Simulation summary

- bare (0001) face of ruthenium, reaction RuO4 → RuO3* + O* at a full inhibitor layer of ethanethiol (bound by EtSH → C2H5S* + ½ H2; 6.3 per nm²), lateral cell area 1.57 nm², under 10 Pa of gas: transition-state theory on r²SCAN+rVV10 (remark: not checked against measurements; each molecule is taken to wait as the bound ion; from a constrained structure, not a true saddle; the adsorbed precursor is ionized, so this holds only at about one per cell; the inhibitors move aside, over an unknown barrier; the rate leaves out the wait in a deeper state, so may be far too fast; the top may be a constrained point on the way into the layer; with estimated vibrations) activation energy of the reaction from the adsorbed state, from the local Arrhenius slope at 250 °C 1.00 eV, log10 of the attempt frequency for reaction from the adsorbed state in s⁻¹ at 250 °C 11.7, log10 k$_{fwd}$ (k$_{fwd}$ in s⁻¹, adsorbed reactant) at 250 °C 2.0
- Rh2Si-terminated MnP-type RhSi(101) / 7.7 Cl atoms per nm² / Rh2Si-terminated MnP-type RhSi(101) junction, layers listed bottom-up, with close-packed rows aligned and the two leads in twin orientation: LAK + Landauer transport (remark: the same calculation in r2SCAN missed its lab check on sharp joins of pure metals; an idealized interface; sensitive to the cell, as the crystal has few channels) specific resistance 14.8 fΩ m², 1 − T̄ (T̄ = mean electron transmission probability) 72.5 %, area-normalised Landauer conductance, G/A 0.04914 ×10¹⁵ S/m²
- SnF$_4$(001) facet, top Sn atom (originally bonded to 6 F) carrying 1 OCH3 (the surface has 1 F fewer), periodic surface cell, 1.65 nm² in area: r²SCAN+rVV10 net Bader charge on the Sn atom 2.76 e, total Bader charge of the ligands -0.49 e, displacement of the Sn atom toward the vacuum 0.08 Å, minimum bond length of the Sn atom to the surface 2.05 Å, remaining surface coordination of the Sn atom, ligands excluded 4
- amorphous oxide with a metal composition of In:Ga:Zn = 2:1:1, In atom (with a share of the trapped electrons; neighbours O at 2.17, 2.21, 2.25 and 2.26 Å; nearest metal Ga at 2.75 Å; 1.69 Å from the defect) at an O vacancy (charge 0; the missing O was bonded to 1 In, 1 Ga and 1 Zn; nearest metals Ga at 1.5 Å, In at 1.7 Å, Zn at 2.0 Å, Ga at 3.1 Å and Zn at 3.5 Å): LAK ΔSCF on r²SCAN geometries (remark: not checked against measurements; a learned potential made the glass) indium 3d core-level binding energy minus its mean value in the film without defects 0.06 eV
- bond cleavage in CH$_3$N* yielding CH$_2$N* and H* on the Mo/N-terminated (001) facet of β-phase Mo$_2$N: RPBE//rev-vdW-DF2 activation energy from the adsorbed reactant 0.60 eV
- Si(110), with one F on each top Si atom, etch step (*Si)(*SiF)2SiF + H2O(g) + H2O(g) → (*Si)(*SiF)2Si(OH) + HF(g) + H2O(g) (H2O replacing F, with a second H2O as the proton's relay), 1.25 nm² cell: HSE06-D3(BJ)//r²SCAN+rVV10 with a ωB97M-V cluster correction (remark: not checked against measurements) E(slab with both reactants co-adsorbed) − E(slab) − ΣE(isolated molecules) -0.98 eV, ΔE$_{rxn}$ with reactants and products at infinite separation 0.19 eV, final-state energy relative to the separated reactants (products still adsorbed) -0.16 eV, energy to remove the two co-adsorbed product molecules to the gas phase 0.35 eV
- monoclinic Ga$_2$O$_3$, H$_{i}$–C$_{O}$ center, charge +3, at a 3-fold site of O, C1 but nearly Cs symmetry, local vibrational mode: the highest of 5, mainly a stretch of C-H: RPBE at r²SCAN's lattice harmonic wavenumber ν̃ 3016 cm^-1
- dissociative electron ionisation of an isolated RuOBr$_2$ molecule into RuOBr⁺, atomic bromine and 2 outgoing electrons: r²SCAN-D4//ωB97X-D3(BJ) (remark: not checked against measurements; a ground state's spin is unsure) thermochemical onset at 0 K 12.37 eV
- Sr + Re system (two neutral atoms in free space), lowest unrestricted SCF solution located: scalar-relativistic r²SCAN (remark: spin-contaminated, so the true ground state's may differ) difference between the numbers of majority- and minority-spin electrons at 2.4 Å 3, difference between the numbers of majority- and minority-spin electrons at 2.6 Å 3
- van der Waals stack of 5 WS$_2$ sheets in the order AbA, BaB, AcA, CbC, BcB, stacking written from the bottom layer up, anion sites capitalized: HSE06 on r²SCAN+rVV10 geometries (remark: not checked against measurements) conduction band minimum at K relative to the top vacuum level -3.903 eV, CBM weight on layer 1 from the bottom 0.00 %, CBM weight on layer 2 from the bottom 100 %, CBM weight on layer 3 from the bottom 0.00 %, CBM weight on layer 4 from the bottom 0.00 %, CBM weight on layer 5 from the bottom 0.00 %
- gaseous Ir(OMe), name: methoxoiridium: ωB97M-V without VV10//ωB97X-D3(BJ) (remark: not checked against measurements) mean static electronic polarizability ⟨α⟩ 9.60 Å³
- SiH3(NMe2) on the adsorbate-free Ni(111) surface, coverage 1.20 per nm², reacted: split into SiC2H8N (on Ni) and H (on Ni), 1 Si-H bond opened: vdW-DF2 (remark: the same calculation in r2SCAN+rVV10 missed its lab check) reactive adsorption energy from the gas (negative if exothermic) -1.24 eV
- Cu substituting for Si at the Σ5 (310)[001] symmetric tilt grain boundary in fluorite NiSi2, one solute atom per 0.92 nm²: PBEsol (remark: not checked against measurements) impurity segregation energy at the most favourable site with respect to a substitutional lattice site in bulk NiSi$_2$ (negative = exothermic) 0.32 eV
- Ar + Ni system (two neutral atoms in free space), lab energies for Ar on stationary Ni, classical scattering off the repulsive wall of the lowest electronic state found: scalar-relativistic r²SCAN (remark: not checked against measurements) nuclear stopping power per unit atomic number density at 168 eV 243 eV Å², nuclear stopping power per unit atomic number density at 504 eV 438 eV Å², nuclear stopping power per unit atomic number density at 1681 eV 785 eV Å², nuclear stopping power per unit atomic number density at 5042 eV 1130 eV Å²
- rutile GeO2 (space group P42/mnm), Ru migration by the interstitial mechanism, path: the lowest for long-range travel along one line, charge +2: HSE06 (remark: a rival form or path lies close; not checked against measurements) lowest principal value of the migration dipole tensor, P$_{saddle}$ − ⟨P$_{ground}$⟩ with the ground state averaged over its orientations (positive when it dilates the lattice) 0.6 eV, second-largest eigenvalue of the migration dipole tensor P$_{sad}$ − ⟨P$_{gs}$⟩, ground state averaged over its orientations, positive sign for dilation 10.2 eV, maximum eigenvalue of the elastic dipole difference P$_{saddle}$ − ⟨P$_{gs}$⟩, with ⟨ ⟩ the average over orientations (positive = expansive) 19.8 eV
- Ta$_3$N$_5$ (space group Cmcm), Mg$_{i}$ center, μ$_i$ = μ$_i$(pure element) for every species: HSE06 (remark: a lower state may be missing; not checked against measurements) energy of defect formation with the Fermi level at the gap centre -2.50 eV, q minimizing the formation energy E$_f$(q) at E$_F$ = E$_g$/2 above the VBM 2 e, E$_f$(q = +2, E$_F$ = E$_{VBM}$) -4.77 eV
- dissociative (e,2e) ionization of gas-phase Ga(NCO) to Ga⁺ and neutral NCO: ωB97M-V//ωB97X-D3(BJ) (remark: not checked against measurements) thermochemical onset at 0 K 10.51 eV
- reduced-density amorphous InGaZnO$_4$ (ρ = 5.53 g cm⁻³), H atom (neighbours In at 1.82 Å (which has 4 O), In at 1.95 Å (5 O); nearest O at 2.85 and 2.93 Å) at an O vacancy holding one H (charge +1; as H on metal; the missing O was bonded to 2 In and 1 Ga; nearest metals In at 2.1 Å, In at 2.2 Å, Ga at 2.9 Å, Zn at 3.8 Å and Zn at 4.1 Å): HSE06 on r²SCAN geometries (remark: such values missed their lab check, which had only other elements; a learned potential made the glass) ²H NMR quadrupolar coupling parameter C_Q 0.068 MHz, EFG asymmetry parameter η 0.17
- β-ZrF$_4$(100) decorated with a single ZrF$_4$ unit, reaction ZrCl2* + 2 F* → ZrF2Cl2(g) at the added Zr atom (originally bonded to 6 F), periodic surface cell, 1.54 nm² in area: ωB97M-V//r²SCAN+rVV10 (remark: not checked against measurements) desorption energy of the etching product 1.89 eV
- Mo2/W(110), lowest-lying isomer found, unreacted with the support: PBEsol (remark: the same calculation in r2SCAN+rVV10 missed its lab check) energy gain per atom on clustering of isolated adatoms (positive if clustering is favourable) 0.15 eV, detachment energy of one atom to an isolated adatom 0.29 eV, formation energy per atom relative to the bulk metal 0.76 eV, average binding energy per atom of the supported cluster, free-atom reference (positive = bound) 6.36 eV
- one yttrium atom on an unsupported, defect-free monolayer of 1H-WS$_2$, at the energy maximum along the penetration reaction coordinate: r²SCAN+rVV10 sheet distortion energy (E$_{dist}$) 9.67 eV
- reaction Mo((CH3)3CN)(N(CH3)2)2* → Mo(N(CH3)2)2* + (CH3)3CN* on Si-terminated tetragonal MoSi2(112): harmonic transition-state theory on rev-vdW-DF2 (remark: this method missed its lab check on barriers; the barrier may be far too high, as the path may not begin at the reactant's lowest pose) log10(k$_1$/s⁻¹), forward step, T = 200 °C 3.4, log10(k$_1$/s⁻¹), forward step, T = 300 °C 5.1, log10(k$_1$/s⁻¹), forward step, T = 400 °C 6.2, log10 of the reverse rate coefficient in s⁻¹ per surface site at 300 °C, for unit coverages of the reacting species -2.4
- Cu (space group Fm$\bar{3}$m), brittle cleavage along a (111) sheet of Ta solutes occupying Cu lattice sites, tantalum sheet concentration 4.52/nm², equivalent to 1 in every 4 primitive planar cells, neutral supercell, split at an interlayer distance of 2.06 Å: RPBE on rescaled r²SCAN geometries (remark: the same calculation in r2SCAN missed its lab check) segregation energy per Ta atom from the bulk to the relaxed fracture surface (negative for an embrittler) 0.33 eV, relative change in relaxed cleavage energy compared with the pristine crystal 10.3 %
- gaseous Ru(OH)4, name: tetrahydroxoruthenium: B2GP-PLYP-D3(BJ)//ωB97X-D3(BJ) (remark: not checked against measurements) vertical IP 8.90 eV, IP_ad 8.45 eV, EA (adiabatic) 2.49 eV, vertical photodetachment energy of the anion 3.01 eV